Calculated properties

Crystal	Space group	Functional	Result
orthorhombic BaCu$_{2}$Si	Cmcm	r²SCAN	color coordinate L* 72; redness (a*) 1; CIELAB yellow-blue coordinate b* 4; CIELAB chroma 4
monoclinic Mn$_{2}$TiS$_{4}$	Cm	r²SCAN	magnetic moment 0.00 μ_B/atom